Computed values

compound & system & functional & mean bond length of Zr (inside a domain) [Å] & mean bond length of Zr (at the wall) [Å] & mean bond length of Zr (at the moving wall's transition state) [Å] \\
\hline
180° polarization domain wall on the (010) plane of orthorhombic ZrO2 (space group No. 29, Pca2_1) & +2% biaxial strain ⊥ polar axis, tetragonal motif kept, polar layers shifted half a cell & r²SCAN+rVV10 & 2.181 & 2.220 & 2.173 \\